Calculated properties

Crystal  Case  Method  Remark  Calculated mean E − E_VBM of the second-lowest majority-spin Mn d level in the gap [eV]  Calculated bottom of the second-lowest majority-spin Mn d level in the gap (above the valence band edge) [eV]  Calculated top of the second-lowest majority-spin Mn d level in the gap (above the valence band edge) [eV]  Filling of the second-lowest in-gap Mn d level (majority spin) [%]  Share on Mn of the second-lowest majority-spin Mn d level in the gap [%]
heavily doped Si (Fd-3m) with Mn substituting for 0.781% of the host atoms (3.9×10²⁰ cm⁻³)  periodically repeated neutral dopants, lattice constants fixed at the undoped r2SCAN values, no SOC  r²SCAN  not checked against measurements; the valence band edge is ill-defined  0.54  0.49  0.67  0.0  26